Simulation summary

* cubic AuAl$_{7}$ in Fm-3m: DFT-HSE06 (remark: doubtful) DOS near E$_{F}$ (about ±0.4 eV) 0.298 states/eV per atom
* Bi-I, silver substitutional, 1 out of 32: DFT-HSE06 DOS near E$_{F}$ (about ±0.4 eV) 0.247 states/eV per atom
* rock-salt TaC in Fm-3m, Zr substituting for Ta, 1 in 27: TM DOS near E$_{F}$ (about ±0.4 eV) 0.304 states/eV per atom
* TaNbMo2C3 in R3m: DFT-r2SCAN DOS near E$_{F}$ (about ±0.4 eV) 0.492 states/eV per atom
* IrO2 in P42/mnm, C substituting for O, 12.5% C: rMS-RPBEl DOS near E$_{F}$ (about ±0.4 eV) 0.436 states/eV per atom
* WPd2 in I4/mmm: DFT (LDA) DOS near E$_{F}$ (about ±0.4 eV) 0.735 states/eV per atom
* monoclinic Ba$_{2}$SrPd$_{9}$ in C2/m, neutral native palladium interstitial, cell size N$_{atoms}$ = 36: r2SCAN+SOC (remark: doubtful: the average over energy may be far from the value at the Fermi level itself, and can even change the other way) DOS near E$_{F}$ (about ±0.4 eV) 0.655 states/eV per atom
* trigonal Y$_{3}$PdNiCuAl$_{3}$ in P3, neutral yttrium antisite on the aluminum site, cell size N$_{atoms}$ = 27: DFT-PBEsol DOS near E$_{F}$ (about ±0.4 eV) 0.647 states/eV per atom
* tetragonal MnIrPt$_{2}$ in P4/mmm, neutral manganese antisite on the iridium site, cell size N$_{atoms}$ = 32: r2SCAN+rVV10 DOS near E$_{F}$ (about ±0.4 eV) 0.731 states/eV per atom, spin polarization ratio near the Fermi energy 3.06 %, largest atomic spin magnetic moment 4.059 μB
* hexagonal ScGaAl in P-6m2, tantalum incorporated on the scandium sublattice, 1 out of 12: DFT-r2SCAN DOS near E$_{F}$ (about ±0.4 eV) 0.336 states/eV per atom
* Au2Ag7 in P-31m: DFT-PBEsol (remark: doubtful) DOS near E$_{F}$ (about ±0.4 eV) 0.277 states/eV per atom
* tetragonal Ca$_{2}$Pt$_{4}$AuSn$_{3}$ in P-4m2: WC DOS near E$_{F}$ (about ±0.4 eV) 0.441 states/eV per atom
* ζ′-Au$_{5}$Sn: SG4 DOS near E$_{F}$ (about ±0.4 eV) 0.270 states/eV per atom
* cubic YbNi$_{4}$Cd in F-43m, copper incorporated on the nickel sublattice, 1 out of 16: mBEEF (remark: 4f moments left out) DOS near E$_{F}$ (about ±0.4 eV) 0.786 states/eV per atom, spin polarization ratio near the Fermi energy -38.10 %, largest atomic spin magnetic moment 0.442 μB
* rhombohedral Mn$_{3}$GaVSe$_{8}$ in R3m, neutral vacancy on the selenium sublattice (next to 1 Ga and 3 Mn), cell size N$_{atoms}$ = 26: DFT-PBEsol (remark: doubtful) DOS near E$_{F}$ (about ±0.4 eV) 0.540 states/eV per atom, spin polarization ratio near the Fermi energy -17.31 %, M$_{tot}$ per cell 13.98 μB, largest atomic spin magnetic moment 2.773 μB
* PdAu12Ag3 in P4/mmm: DFT-PBEsol DOS near E$_{F}$ (about ±0.4 eV) 0.315 states/eV per atom